{"formula": "gaseous P2H4⁻", "case": "doublet, anion of: diphosphane", "xc": "ωB97X-D3(BJ)", "remark": "the ion is at best metastable", "q_Hirshfeld per PH2 group [e]": -0.50, "integrated spin density per PH2 group (Hirshfeld partitioning)": 0.50}